Computed values

Q: What does DFT (PBE) give for tetragonal intermetallic TaMoCo6 (space group No. 123) (biaxial ε_∥ = +4.5%, (001) plane)?
A: The strain perpendicular to the (001) plane is -4.209 %.